Within PBEsol on HSE06 geometries, the complex formed by a Si monovacancy and substitutional vanadium on the Si site in 4H-SiC (P6_3mc, No. 186) (4H polytype, charge -1, spin 1, on the hexagonal site of Si and the quasi-cubic site of Si, about Cs symmetry, nucleus: C with 3 Si at 1.83 Å, 3.33 Å from the atom with the most spin, mean of 2 alike) is found to have an isotropic ¹³C hyperfine coupling constant of 49.8 MHz, a dipolar part of the ¹³C hyperfine interaction, (A∥ − A_iso)/2 of 19.6 MHz and an atomic spin population (Voronoi partitioning) of 0.461 electrons.